First-principles data

Calculations on monoclinic TaNbBi₂ (#7) with PET-OMAD-S (machine-learned potential) yield a lowest optical phonon at the zone centre (negative if imaginary) of 42.49 cm⁻¹. Calculations on monoclinic MoReC₂Se₂ (#10) (at the lattice parameters of MoCrC₂Se₂) with PBE yield a density of states within about 0.2 eV of the Fermi level of 0.326 states/eV per atom.